Simulation summary

At the r2SCAN level, F-decorated O vacancy near the interface of amorphous Al$_{2}$O$_{3}$ on amorphous InGaZnO$_{4}$ (6.6 Å into the amorphous InGaZnO4 from interface 2) (remark: one site in one model; a lower structure may be missing; not checked against measurements) shows a binding energy (positive if bound) relative to interstitial F 6.3 Å into the amorphous InGaZnO4 (Fermi level at the VBM of amorphous InGaZnO4) of 1.31 eV.